Simulation summary

substitutional hydrogen on an oxygen site, H_O, in amorphous indium tin zinc oxide (In:Sn:Zn = 4:1:1), E_F at the conduction band edge, referenced to half the total energies of O₂ and H₂; HISS (remark: a learned potential made the glass; not checked against measurements); standard deviation over sites of the formation energy (charge +1): 0.49 eV